Computed values

Compound	Symmetry	Functional	Result
zinc tetracyanoplatinate	P4₂/mcm	r2SCAN meta-GGA	electron density-of-states effective mass 8.7 m_0; effective density of states at the conduction band edge at 300 K 6.5e+20 cm⁻³; splitting between the lowest and second-lowest conduction bands 0.00 eV; effective mass (holes) 24 m_0; density-of-states mass md* for holes 16 m_0; effective density of states in the valence band at 300 K 1.6e+21 cm⁻³
NbVO₄	C2/c	r2SCAN+U	⟨V_Bader⟩(Nb) 8.9 Å^3; ⟨V_Bader⟩(V) 7.9 Å^3; ⟨V_Bader⟩(O) 11.1 Å^3
U₃Ni₃Sn₄	I-43d	r2SCAN meta-GGA	density of states at the Fermi level 0.95 per eV per atom
PdHfF₆	Fm-3m	r2SCAN meta-GGA	total magnetic moment per atom 0.0 Bohr magnetons per atom
cesium tetragermanate	P6₃/m	r2SCAN meta-GGA	minimum germanium–oxygen bond distance d_min 1.72 angstrom; minimum cesium–oxygen bond distance d_min 3.05 angstrom
La₂MgIr₄Sn₃	P-4m2	r2SCAN meta-GGA	calculated SOC-corrected band gap 0.00 eV
Sr₂Cr₃O₈	P-1	r2SCAN+U	total magnetic moment per atom 0.5 Bohr magnetons per atom
La₅IrAu₂N	Cmc2₁	r2SCAN meta-GGA	occupation n_5d per La atom 2.0; La 5d-band center vs. EF (occupied states) -2.32 eV; occupation n_4f per La atom 0.2; La 4f-band center vs. EF (occupied states) -2.37 eV; occupation n_5d per Ir atom 8.0; Ir 5d-band center vs. EF (occupied states) -2.90 eV